First-principles data

crystal  symmetry  system  functional  result  experimental value
NaLi$_3$O$_2$  Pn$\bar{3}$m  -  rev-vdW-DF2  volume 10.0 Å³ per atom  -
body-centered tetragonal In  -  -  PBE  net magnetic moment 0.00 μB per atom  -
LaThMg$_4$  F$\bar{4}$3m  -  r2SCAN  formation energy -0.06 eV per atom  -
Li$_2$CeN$_2$  P$\bar{3}$m1  -  r²SCAN+rVV10  density 5.06 g/cm³; energy above competing phases -143 meV/atom; cohesive energy 4.59 eV/atom  -
TiMoRu$_2$P$_2$  P2$_1$/m  -  r2SCAN  formation energy -0.85 eV per atom  -
Y$_2$HfTe$_5$  C2/m  -  r²SCAN+rVV10  volume 34.2 Å³ per atom  -
BaCaSiSeS3  Pnma  -  r2SCAN  density 3.20 g/cm³; energy above competing phases 26 meV/atom; cohesive energy 4.65 eV/atom  -
Li$_4$SnSe$_4$  Pnma  -  r²SCAN+rVV10  theoretical band gap 2.06 eV  -
niobium-doped MoS$_2$ with a dopant concentration of 10^20.3 cm⁻³, grown at 700 °C and anion share 0.7  -  -  HSE06 with charged-cell correction  acceptor level 0.167 eV  -
MgHgP$_2$O$_7$  C2  -  r2SCAN  formation energy -2.24 eV per atom  -
TlZn$_2$TaO$_6$  R3  -  r²SCAN+rVV10  density 8.75 g/cm³; energy above competing phases 41 meV/atom; cohesive energy 5.07 eV/atom  -
Tl$_2$Sn$_2$TeS$_2$  R$\bar{3}$m  -  HSE06+D3  volume 27.6 Å³ per atom  -
BaTh3Cu2Ge4  R-3m, #166  -  r2SCAN  volume 25.4 Å³ per atom  -
Y$_2$Co$_3$Ru$_2$B$_4$  Fmmm  -  PBE  volume 12.4 Å³ per atom  -
BaAu  Pm$\bar{3}$m  (110) slab  PBE  work function 2.37 eV  -
UCu$_4$Al$_8$  I4/mmm  -  r2SCAN  density 6.00 g/cm³; energy above competing phases -19 meV/atom; cohesive energy 4.11 eV/atom; states at Fermi level 0.26 per eV per atom  density = 5.89 g/cm³ (CeMn4Al8 type, pycnometry)